HSE06 run on Ca2MgP2 (space group Cmc21) finished: calculated band gap = 2.13 eV